Simulation summary

According to PBEsol, a neutral v(Ge) center in KGeH3 [Pmn2_1] (supercell of 40 atoms) has a mean outward NN displacement Δr around the defect of -0.650 Å and a maximum change in position of a host atom of 2.110 Å. At the PET-MAD-S 1.6 (machine-learned potential) level, the (010) facet of Pb2Cd2S3Te [Cm] (10.2 Å slab) (remark: doubtful: the cells may differ in a second way, such as a distortion that only some of them made, so their differences needn't come from the stated change) shows a surface energy γ of 0.34 J m⁻². At the PBEsol+D3 level, the (11-20) facet of RbNaHg2Br6 [R-3] (14.2 Å slab) (remark: doubtful: the cells may differ in a second way, such as a distortion that only some of them made, so their differences needn't come from the stated change) shows an EA of 4.39 eV. According to r2SCAN+rVV10, MgSc5Ni4 [P4/mmm] has a calculated band gap of 0.00 eV. At the WC level, a neutral v(Ba) center in BaAgI3 [C2/m] (relative to the pure elements, supercell of 30 atoms) (remark: doubtful: it includes the strain energy of another functional's geometry) shows a formation energy of 6.90 eV. At the SOGGA level, Ca2Rh3Al [R-3m] shows an electronic density of states near the Fermi level (within about 0.4 eV) of 0.701 states/eV per atom. According to r2SCAN, the (001) facet of NiTi [Pnma] (10.1 Å slab) has an electronic density of states near the Fermi level (within about 0.2 eV) of 0.994 states/eV per atom. According to HSE06, a two-dimensional (2D) nanosheet of BiSbSeTe2 [R3m] (1 ML) (remark: doubtful) has an ionisation energy of 5.91 eV. According to rev-vdW-DF2, a neutral v(Pd) center (site 5 of 5) in WPd12In3 [P4/mmm] (supercell of 32 atoms) has an electronic density of states near the Fermi level (within about 0.4 eV) of 0.504 states/eV per atom. According to HSE06, Cd substituting for In in Rh2PtIn [P4/mmm] (1 in 8) has a substitution energy of 1.05 eV. At the PET-MAD-S 1.6 (machine-learned potential) level, the (010) facet of TlF3 [Pnma] (10.6 Å slab) shows a surface energy γ of 0.32 J m⁻². At the r2SCAN level, the (110) facet of La2ScAg [P4mm] (20.1 Å slab) shows a mean nearest-neighbour (NN) spacing of 3.077 Å, a film thickness measured between the outermost atomic centers of 17.88 Å and a shortest nearest-neighbor distance of 2.771 Å. According to HISS, the (110) surface of Cu2CdSiS2Se2 [Fmm2] (11.1 Å film) (remark: doubtful: it includes the strain energy of another functional's geometry) has a surface energy γ of 0.69 J m⁻². At the HSE06 level, the (100) facet of HfVGa [P4/nmm] (7.4 Å slab) (remark: doubtful: it includes the strain energy of another functional's geometry) shows a surface energy γ of 2.36 J m⁻². At the PBEsol level, a neutral Ag(Sc) center in Sc2Ag2SnS6 [C2/m] (relative to the pure elements, supercell of 33 atoms) shows a formation energy of 5.33 eV. According to rVV10, a two-dimensional (2D) nanosheet of CrSeI [Pmmn] (3-layer stack) has a cleavage energy Ecl of 0.34 J m⁻².